Calculated properties

compound & symmetry & functional & result \\
\hline
Mg6S5Te & Cm & HSE & computed band gap 2.7 eV \\
In$_2$Ga$_4$PAs$_5$ & P3m1 & HISS & volume 24 A^3/atom \\